Crystal, Symmetry, System, Theory, Remark, Substitutional energy [eV]
Co2Hf, Fd-3m, "Mo_Co, 1 in 16", PET-OMat-S (machine-learned potential), -, 0.60
ordered Mg0.125Zn0.875Se0.25Te0.75, Cm, "Cu_Zn (site 6 of 7), 1 in 14", r²SCAN+SOC, doubtful: it includes the strain energy of another functional's geometry, 1.38
Bi6Y5La, C2/m, "Te_Bi (site 2 of 2), 1 in 18", r²SCAN, -, -1.19
HgAg2SiS2Se2, Fmm2, "As_S, 1 in 8", PET-OMAD-S (machine-learned potential), -, 1.30
Co13Rh3, P-6m2, "Cu_Rh (site 1 of 2), 1 in 9", r²SCAN+rVV10, doubtful: it includes the strain energy of another functional's geometry, 0.55
Al3CuNi2, P4/mmm, "Pd_Cu, 1 in 4", BLYP, doubtful: it includes the strain energy of another functional's geometry, -1.25
K4ZnAsP, R3m, "Cs substituting for K (next to 3 As, 6 K and 1 P), 1 in 16", optB88-vdW, doubtful: it includes the strain energy of another functional's geometry, 0.06
RhY2Mg, P4/mmm, "Cu_Mg, 1 in 8", GGA-PBEsol, -, 0.21
AlCuPt2, I4/mmm, "Sn_Al, 1 in 8", r²SCAN, doubtful, 1.74
La2Sn2O7, Fd-3m, "Cd substituting for Sn, 1 in 8", r²SCAN, -, 5.46
ordered PdSe0.5S1.5, P21, "As_Se, 1 in 4", rVV10, -, -0.05
Heusler GaCo2Fe, -, "Ta_Ga, 1 in 8", MACE-MPA-0 (machine-learned potential), -, 0.76
ScInAl2N4, P3m1, "O substituting for N (site 1 of 8), 1 in 32", LDA, doubtful: it includes the strain energy of another functional's geometry, -2.20
B11 AuTi, -, "As_Ti, 1 in 16", r²SCAN+rVV10+SOC, doubtful: it includes the strain energy of another functional's geometry, 1.06
CuSr2Ba, R3m, "La_Sr (site 2 of 2), 1 in 14", GGA-PBEsol, -, 0.22
Ag5Zr, P4/mmm, "Mg_Ag (site 3 of 3), 1 in 20", GGA-PBEsol, -, -0.23